| Crystal | Symmetry | Functional | Remark | Maximum zone-center phonon frequency (no LO-TO splitting) [1/cm] |
|---|---|---|---|---|
| SrMg2Y | P4/mmm | MACE-MPA-0 (machine-learned potential) | without LO-TO splitting | 184 |
| Co2Nb | Immm, orthorhombic | DFT-PBEsol | without LO-TO splitting | 237 |